At the HISS level, F_O in low-density a-InGaZnO4 (4.75 g/cm³) (per-site values, averaged) (remark: a learned potential made the glass; not checked against measurements) shows a Fermi level, counted upwards from the conduction band minimum, at which the ion takes two electrons and parts into a neutral O vacancy and a distant ion (charge +1) of 0.02 eV.

According to HISS, a single Cl-for-O substitution in an amorphous oxide with cation composition In:Ga:Zn = 3:2:1 (on a host O site, original nearest neighbours Ga (1.88 Å), Ga (1.89 Å), In (2.25 Å) and In (2.29 Å)) (remark: a learned potential made the glass; not checked against measurements; one site in one model; includes a lasting rearrangement of the glass) has a Fermi level, counted upwards from the conduction band minimum, at which the ion takes two electrons and parts into a neutral O vacancy and a distant ion (charge +1) of 0.46 eV.

At the HISS level, a single F-for-O substitution in an amorphous oxide with cation composition In:Ga:Zn = 2:1:2 (O site with Ga–O = 1.90 Å and In–O = 2.04, 2.11 Å before defect formation) (remark: a learned potential made the glass; not checked against measurements; one site in one model) shows a Fermi level, counted upwards from the conduction band minimum, at which the ion takes two electrons and parts into a neutral O vacancy and a distant ion (charge +1) of 0.30 eV.